Simulation summary

Q: What does DFT (r2SCAN) give for IrZnGa [P-62m]?
A: The electronic DOS in a window of about ±0.4 eV centered on the Fermi energy is 0.346 states/eV per atom.